orthorhombic Cu$_{2}$ZnSiSe$_{4}$, point defect Nb$_\text{Si}$, 1 out of 4 / r2SCAN meta-GGA / theoretical maximum bandgap in the neighbourhood of the Fermi energy: 0.488 eV / theoretical E$_{gap}$ (HOMO-LUMO): 0.488 eV; vs expt.: undoped Cu2ZnSiSe4 (wurtz-stannite, Pmn21): band gap 2.15 eV (indirect, E perpendicular to c, extrapolated to 0 K)
Ag1 Hg2 In1 S4 (space group Cm) / r2SCAN meta-GGA / formation energy per atom: -0.4 eV atom⁻¹
imiterite Ag$_{2}$HgS$_{2}$(010) surface, film 3.9 angstroms in thickness / HSE12s / ionization energy: 5.9 eV
CuAu-type NbIr, point defect Li$_\text{Nb}$, 1 out of 16 / r²SCAN+rVV10 / N(E) within ~0.4 eV of E$_{F}$: 0.777 states/eV per atom